First-principles data

[DFT (PBEsol)] InGaAl2O6 [Cm, no. 8], ε_biax = -3% in the (010) plane: lattice constant a = 12.07 Å, lattice constant b = 3.148 Å, lattice constant c = 5.663 Å, density = 5.292 g/cm³, mean distance to the nearest neighbour = 1.809 Å, shortest distance from Ga to its first shell of neighbours = 1.944 Å
[hybrid DFT (HSE06)] rutile zinc fluoride: calculated band gap = 5.9 eV; vs experimental value: band gap = 7.0 eV